At the LDA on r2SCAN+rVV10 geometries level, Al substituting for Hf paired with an O vacancy at the 180° domain wall on (100) in polar orthorhombic (Pca2₁) HfO2 (with the tetragonal pattern reversed and the polar layers in register, charge +1, defect at (0, 0, 0) and (0.25, -0.25, -0.25) of the non-polar parent's cell, 3-fold O site, one defect per 51 Å² of wall) (remark: not checked against measurements; the defect partly reverses its neighbours; the defect changes its form as the wall passes; uncorrected for its images' field, which can attract the wall) shows a magnitude of the energy change of the defect from one domain to the other of 0.581 eV. At the ωB97M-V/SMD//B3LYP-D4 level, aqueous-phase scission of the silicon–nitrogen bond in Si(OH)3-NHSi(CH3)3 (a molecular model for SiCN) by the OH⁻ ion (with 3 extra explicit water molecules and 1 M etchant, via an associative route) (remark: this method missed its lab check; ωB97M-V's Si-N barriers are far below those from measured etch rates) shows an effective activation Gibbs energy at 25 °C (maximum rise above the lowest preceding minimum, reactants included) of 56.3 kJ/mol, a common logarithm of the transition-state theory (TST) rate per bond per second in 1 molar etchant at 25 °C of 2.9 and a log_10 of the second-order transition-state theory rate constant per bond in M⁻¹ s⁻¹ (25 °C, dilute limit) of 3.7. At the PBEsol on r2SCAN+rVV10 geometries level, a Pca2_1 HfO2 (011) slab in vacuum (8 cation layers) (polar direction [001], 1×2 periodicity, OH⁻/H⁺ adsorbed on the positive/negative surface, 3 of each ion per 74 Å² cell) (remark: not checked against measurements; includes the effect of the field from its faces' net charge; it may have no barrier to the lower form; only metastable) shows a slab energy in excess of the bulk crystal and free H2O at 0 K, divided by the total area of both surfaces of 1.057 J/m² and an E_rel w.r.t. monoclinic P21/c bulk and H2O(g) at 0 K of 366.2 meV per cation. According to PBEsol, an isolated Rh adatom at the B-type step (triangular microfacet) on Ru(0001) (remark: the same calculation in r2SCAN+rVV10 missed its lab check on metal adatoms) has an adsorption energy at the base of the step, with respect to an isolated atom (negative means binding) of -6.466 eV. According to HSE06, an Ag-on-Mg substitution (AgMg) in MgO (ground-state configuration in each charge state) (remark: not checked against measurements) has a relaxation volume in charge state 0 of 7.7 Å³. According to r2SCAN+rVV10, the etch step (*O)2Si(OH)2 + SF4(g) → (*O)2SiF(OH) + SF3(OH)(g) (SF4 replacing OH) on SiO2(0001) (α-quartz) with a surface hydroxyl density of 9.7 nm⁻² in the form of geminal silanols (simulation cell with a 1.44 nm² cross-section parallel to the surface) has a change in zero-point energy from the adsorbed state to the transition state of 0.02 eV, a ZPE correction to the transition-state energy (vs. separated reactants) of 0.03 eV, a ZPVE correction to the adsorption energy before reaction of 0.01 eV and a ΔZPE of reaction (separated reactants → separated products) of 0.01 eV. According to r2SCAN ΔSCF on r2SCAN+rVV10 geometries, a surface O atom (bonded to Ge, and to Mo of the adsorbate; level with the adsorbate-free surface's top heavy atom) beside the adsorbed product of the step O-H* + MoO2Cl2 → O-MoO2Cl* + HCl on dimerized Ge(100) (2×1) fully covered by OH/H pairs, one per dimer, with the OH groups in line along one side of the row (θ = 0.78 nm⁻²) (remark: its lab check passed, but had no case like this; the product may have lower forms) has an O 1s core-level binding energy (CLBE, from the surface's pre-adsorption vacuum level, aligned to one measured peak) of 535.66 eV. According to r2SCAN-D4//ωB97X-D3(BJ), the gas-phase ion-pair formation e⁻ + Co(allyl)(CO)2 → Co(CO)2⁺ + allyl⁻ + e⁻ (remark: not checked against measurements) has a thermochemical threshold at 0 K of 9.79 eV. According to r²SCAN, an In atom (bonded to 5 O; 3.09 Å from the defect) at an O vacancy holding one H (charge +1; as H on metal; the missing O was bonded to 3 In and 1 Zn; nearest metals In at 1.9 Å, Zn at 2.0 Å, In at 2.5 Å, In at 3.1 Å and Zn at 3.5 Å) in a-InGaZnO (In:Ga:Zn = 4:2:3) (remark: not checked against measurements; a learned potential made the glass; without the cell's charged background, about 0.2 eV higher per unit of positive charge; with the core hole its sign may differ) has an initial-state In 1s core-level shift (CLS) from the mean In binding energy in the defect-free film of 0.44 eV and a change in the atom's initial-state In 1s binding energy on introducing the defect of 0.25 eV. At the r²SCAN level, a Ta-on-Ti substitution (TaTi) in cubic SrTiO3 [Pm-3m, no. 221] shows a QTAIM charge of the Ta atom with the defect in the +1 charge state of 2.99 e. At the ωB97M-V//ωB97X-D3(BJ) level, gaseous CHClI (name: chloroiodomethyl radical) shows a C 2p contribution to the orbital occupied by the extra electron at the optimized anion geometry of 49 %, an I 5p contribution to the orbital occupied by the extra electron at the optimized anion geometry of 18 %, a C 2s contribution to the orbital occupied by the extra electron at the optimized anion geometry of 17 %, a Cl 3p contribution to the orbital occupied by the extra electron at the optimized anion geometry of 13 % and an RMS radius of the excess-electron orbital in the relaxed anion of 1.8 angstrom. At the r²SCAN level, an O atom (bonded to 3 Ga at 1.85 to 1.92 Å) in a-InGaZnO4 (low density, 5.53 g/cc) (quenched, defect-free, sample ID 8) (remark: such values missed their lab check; a learned potential made the glass) shows a NQCC C_Q for ¹⁷O of 5.35 MHz and an asymmetry parameter η of the electric field gradient tensor of 0.14.